Simulation summary

Within HSE, WO2 [Fm-3m] is found to have a computed energy band gap of 0.0 eV.

Within rVV10, FeCo3S4 [I-42m] is found to have a volume per atom of 16 A^3/atom.

ScFClI [R3m] was studied in rVV10 (remark: doubtful), where its CBM effective mass equals 1.23 m_0.

Zr6AlC [R-3] was studied in r²SCAN, where its volume per atom equals 20 A^3/atom.

NdSeF [Cmme] (on the lattice of NdTeF) was studied in B1WC, where its computed energy band gap equals 1.7 eV.

Within GGA-PBEsol, CuAgGa2Br8 [C2] (remark: doubtful) is found to have a hole conductivity effective mass (directional harmonic mean) of 3.144 m_0.

Within r2SCAN+D3(BJ), Ru2Al3 [P-3m1] (remark: doubtful) is found to have a free-carrier plasma energy in the c direction of 3.194 eV.

Cu4Sn [I4/m] (+0.8% biaxial strain in the (001) plane) was studied in PET-MAD-S 1.6 (machine-learned potential), where its volume per atom equals 14 A^3/atom.

Within GGA-PBEsol, TaMo5 [C2/m] is found to have a near-Fermi-level density of states (DOS, window half-width ≈ 0.2 eV) of 0.505 states/eV per atom, a polycrystalline shear modulus in the Voigt-Reuss-Hill approximation of 120.5 GPa, a Hill-averaged Young's modulus of 314.5 GPa, a ħω_p (directional average) of 7.669 eV, a product of resistivity and electron mean free path, averaged over directions of 7.193 10⁻¹⁶ Ω m² and an isotropic Poisson ratio (VRH) of 0.305.

TiSi3C4 [R3m] was studied in RPA@r2SCAN, where its E_f equals -0.2 eV atom⁻¹.

Within mBEEF, CsRbCaCl2Br2 [I4mm] is found to have a volume per atom of 38 A^3/atom.

La2NiRhGe6 [Amm2] was studied in r²SCAN, where its average distance from Ni to its 5 nearest neighbors equals 2.373 Å.